Calculated properties

[RuBr(H₂O)₅]⁺ in aqueous solution (singlet state, octahedral geometry) was studied in ωB97M-V/SMD//B3LYP-D4 with no outer waters, where its Wiberg bond order from Ru to Br equals 0.48, its lowest Wiberg bond order from Ru to water equals 0.25 and its highest Wiberg bond order from Ru to water equals 0.29.